We ran PBE0-D3(BJ)//ωB97X-D3(BJ) on e + CrO₂F → O + CrOF+ + 2e (dissociative ionization, gas phase) (remark: not checked against measurements) and found that its thermodynamic threshold (T = 0 K) is 13.68 eV.

We ran LAK on r²SCAN geometries on an In atom (bonded to 5 O; 3.06 Å from the defect) at interstitial H (charge +1; as a hydroxyl; nearest metals Ga at 2.3 Å, In at 2.5 Å, Ga at 2.7 Å, Ga at 2.8 Å and In at 3.1 Å) in amorphous In-Ga-O with In:Ga = 1:2 (remark: such values missed their lab check, which had only other elements; a learned potential made the glass) and found that its QCC C_Q for In-115 is 296 MHz.

When the gas-phase dissociative ionization e⁻ + AlH2(NMe3) → AlH(NMe3) + H⁺ + 2 e⁻ is calculated with CCSD(T)//ωB97X-D3(BJ) (remark: not checked against measurements), the thermodynamic threshold (T = 0 K) is 16.13 eV.

When the Y–vacancy pair moving on the In sublattice in bixbyite In₂O₃ (space group Ia3̄) (path: the lowest for long-range travel, charge -3) is calculated with hybrid DFT (HSE06) (remark: not checked against measurements), the migration energy ΔE_m is 2.43 eV.

When the gas-phase dissociative electron attachment e⁻ + LaHEt2 → LaEt2⁻ (rearranged) + H is calculated with B2GP-PLYP-D3(BJ)//ωB97X-D3(BJ) (remark: not checked against measurements), the thermodynamic threshold (T = 0 K) is 2.30 eV.

When a Hf atom occupying a C lattice site in 4H-SiC (4H crystal, +2 charged defects at 1E20 cm^-3, Hf relaxes away from the C h-site, interstitial-like with an adjacent vacancy, no scattering by free electrons or holes, direction-averaged) is calculated with PBEsol (partly with r²SCAN force constants) + T-matrix and Boltzmann transport (remark: the same calculation in r2SCAN missed its lab check on dopants that give free carriers; the defect's scattering is probably a little low; from a small supercell, whose images affect the defect strongly), the reduction in lattice thermal conductivity at 300 K is 79 % and the increase in thermal resistivity at 300 K is 9.0 m K/kW.

When the reaction Si-N + NH3 → Si-NH2 + H-N of one molecule with one Si-N bond in a-SiBCN (8 at.% H, Si₂₈B₂₄N₅₄C₈H₁₀ supercell) (for cleavage of one 1.84 Å bond chosen for its low transition- and final-state energies, with attack on Si bound to 4 N and the leaving N bridging 3 Si at 108° and 129° to the cleaved bond) is calculated with transition-state theory on r²SCAN+rVV10 (remark: not checked against measurements; the glass is a bond-switching model; this glass's gap and easiest reactions may be those of defects; may be several orders of magnitude too high; no tunnelling or back reaction), the log10 rate coefficient (s⁻¹, molecule already at the bond, 25 °C) is 1.5 and the log10(r/s⁻¹) for the per-bond rate r at 25 °C and an equilibrium gas pressure of 1 bar is 1.5.

We ran r²SCAN on HSE06 geometries on a La atom occupying a Zr lattice site in monoclinic ordered Hf₀.₅Zr₀.₅O₂ (space group Pc) (polar orthorhombic phase, Hf and Zr in alternate (001) planes, charge +2, spin 3/2, about C1 symmetry, nucleus: O with 2 Hf at 2.08 to 2.09 Å, 1 O at 2.29 Å and 1 La at 2.43 Å, 4.4 Å from the atom with the most spin) (remark: a lower, rearranged state exists; the ground state is unsure; the defect's images may have set the spin's place) and found that its eQV_zz/h at the ¹⁷O nucleus is -5.54 MHz and its integrated spin magnetization in the atom's Voronoi volume is 0.362 electrons.

When a Si vacancy defect complexed with interstitial H in zincblende Si₀.₅Ge₀.₅ (an ordered alloy, charge +1, atom: Ge with 1 H at 1.54 Å and 3 Si at 2.39 Å, 1.5 Å from the defect) is calculated with PBEsol ΔSCF on r²SCAN geometries (remark: such values missed their lab check; one k-point can split like atoms by about 0.3 eV), the Ge 2p BE shift vs. pristine crystal is 0.03 eV.

When the reaction Ru(C6H6)(chd)* → Ru(cyclo[CCHCHCHCHCH])(chd)* + H* on Ru(0001) precovered with 3.8 CO per nm² (1.59 nm² cell, chd: 1,3-cyclohexadiene) is calculated with RPBE//rev-vdW-DF2 (remark: this method puts whole depositions too far uphill), the reaction energy for separately adsorbed reactants and products is -1.10 eV.

When aqueous-phase Ti–O bond scission by HF + H₃O⁺ in the TiO₂ model cluster Ti(OH)₂F-OTi(OH)₃ (3 additional explicit water molecules, 1 M preassociated etchant, incoming ligand binds to the metal first) is calculated with LC-ωPBE-D3(BJ)/SMD//B3LYP-D4 (remark: this method missed its lab check; the vibrations don't confirm a saddle; includes the metal's uptake of water; the metal may hold too few waters; forms with a further bridge, which can be much lower, were left out), the ΔG(separated reactants → TS1) for Ti-F formation with 2 H transfers at 25 °C is 25.8 kJ mol⁻¹.

When an inhibitor layer of trichloro(propyl)silane (bound by Si(nPr)Cl3 + H* → SiC3H7Cl2* + HCl) on OH-terminated amorphous SiO₂ (4.1 OH nm⁻²) (surface cell area 1.45 nm²) is calculated with optB88-vdW//r²SCAN+rVV10 (remark: r2SCAN+rVV10 missed its lab check on layers' densities and losses; one patch of a glass that a learned potential made; the slab has a lower form; this layer may not form), the saturation coverage, until sites run out or further molecules gain over 0.5 eV less than the first is 2.8 molecules per nm².

We ran DD-PBE0 on HSE06 geometries on B on Si's site next to interstitial H in Si2N2O (space group Cmc21) (charge +1, spin 1/2, about C1 symmetry) and found that its N↑ − N↓ summed over all B atoms is -0.01 electrons, its N↑ − N↓ summed over all H atoms is 0.00 electrons, its N↑ − N↓ summed over all N atoms is 0.94 electrons, its N↑ − N↓ summed over all O atoms is 0.07 electrons and its N↑ − N↓ summed over all Si atoms is 0.00 electrons.

When the reaction NH3(g) + CH3* → NH2* + CH4(g) (exchange with a surface group; the molecule's H atom bonds to the surface group's C atom, and the rest of the molecule stays on the surface) at a surface Ga atom on Al-substituted GaN(0001) (one Al at the closest equivalent top-layer position with no bond to the reaction site, surface otherwise H-covered) (3/4 ML H, with an H-terminated Ga neighbour, 1.05 nm² supercell) is calculated with transition-state theory on r²SCAN+rVV10 (remark: not checked against measurements), the common logarithm of the barrier-crossing frequency per free site, in s⁻¹, from the gas at 1 Torr and 700 °C is 4.4, the common logarithm of the barrier-crossing frequency per free site, in s⁻¹, from the gas at 1 Torr and 900 °C is 4.0, the common logarithm of the barrier-crossing frequency per free site, in s⁻¹, from the gas at 1 Torr and 1100 °C is 3.8, the log10 of the surface reaction rate constant in s⁻¹, starting from the adsorbed state, at 700 °C is 5.7, the log10 of the surface reaction rate constant in s⁻¹, starting from the adsorbed state, at 900 °C is 7.0 and the log10 of the surface reaction rate constant in s⁻¹, starting from the adsorbed state, at 1100 °C is 7.9.

When nitrogen on a silicon site at a coherent twin boundary (CTB) on (111) in cubic Si (space group Fd3̄m) (net charge +1 e) is calculated with HSE06 on r²SCAN geometries (VASP) (remark: not checked against measurements), the segregation energy at the site closest to the fault plane (negative = bound) is 0.008 eV and the E_seg at the most stable site near the fault, negative for binding is -0.002 eV.

When the aqueous cleavage of the Si-N bond of Si(NHSiH3)(NH2)2-NH2 (a cluster model of silicon nitride) by HF (3 further explicit waters, etchant at 1 mol/L, associative path) is calculated with ωB97M-V/SMD//B3LYP-D4 (remark: this method missed its lab check), the ΔG of the reactant complex vs. separated reactants (25 °C) is 1.6 kJ mol⁻¹, the free energy of the Si–F bond-forming transition state TS1 relative to the isolated reactants at 25 °C is 7.4 kJ mol⁻¹, the ΔG of the adduct intermediate with respect to the separate reactants at 25 °C is -45.3 kJ mol⁻¹, the Gibbs free energy of TS2 (Si–N bond cleavage) relative to the separated reactants at 25 °C is -31.1 kJ mol⁻¹ and the product-complex free energy at 25 °C, referenced to the free reactants is -96.3 kJ mol⁻¹.